Simulation summary

PBE0-D3(BJ)//ωB97X-D3(BJ) gives gaseous V(NtBu)Br3 (name: tribromo(tert-butylimido)vanadium) (remark: not checked against measurements) an adiabatic ionization energy of 9.16 eV.
PBE0-D3(BJ)//ωB97X-D3(BJ) gives gaseous AsCl2(OiPr) (name: dichloro(isopropoxy)arsine) (remark: not checked against measurements; the ion is at best metastable) an adiabatic ionization energy of 9.58 eV.
ωB97M-V//ωB97X-D3(BJ) predicts that gaseous VEt3 (name: triethylvanadium) (remark: not checked against measurements) has an adiabatic ionization energy (the cation is rearranged) of 6.35 eV.
PBE0-D3(BJ)//ωB97X-D3(BJ) gives gaseous MoF5(hmds) (name: (bis(trimethylsilyl)amido)pentafluoromolybdenum) (remark: not checked against measurements; the ion is at best metastable) an adiabatic ionization energy of 9.18 eV.
ωB97M-V//ωB97X-D3(BJ) predicts that gaseous Sb(NCO)2 (name: bis(isocyanato)antimony) (remark: not checked against measurements) has an adiabatic ionization energy of 7.99 eV.
r²SCAN-D4//ωB97X-D3(BJ) predicts that gaseous TeMe(NiPr2) (name: (diisopropylamido)(methyl)tellurium) (remark: not checked against measurements; the ion is at best metastable) has an adiabatic ionization energy of 6.65 eV.
ωB97M-V//ωB97X-D3(BJ) predicts that gaseous NiMe(cod) (name: (1,5-cyclooctadiene)(methyl)nickel) (remark: not checked against measurements; a ground state's spin is unsure) has an adiabatic ionization energy of 6.43 eV.
ωB97M-V//ωB97X-D3(BJ) predicts that gaseous SeCl(NEt2) (name: chloro(diethylamido)selenium) (remark: not checked against measurements; the ion is at best metastable) has an adiabatic ionization energy of 7.95 eV.
r²SCAN-D4//ωB97X-D3(BJ) predicts that gaseous SnCl2(NMe2) (name: dichloro(dimethylamido)tin) (remark: not checked against measurements; the ion is at best metastable) has an adiabatic ionization energy of 8.15 eV.
ωB97M-V//ωB97X-D3(BJ) predicts that gaseous Sc(tBu)2 (name: bis(tert-butyl)scandium) (remark: not checked against measurements) has an adiabatic ionization energy (the cation is rearranged) of 4.79 eV.